Calculated properties

formula, system, method, Zn-S WBO (bond to leaving group), net atomic charge of the zinc centre from intrinsic atomic orbitals [e], net atomic charge of the leaving S from IAO population analysis [e]
initial TS of Zn–S bond oxidation in Zn(OH)(H₂O)₂–SH (ZnS cluster model) by Br₂ in aqueous solution, "3 further explicit waters, etchant at 1 mol/L, multistep oxidation; at this point: S-Br forms", ωB97M-V/SMD//B3LYP-D4, 0.36, 1.47, -0.83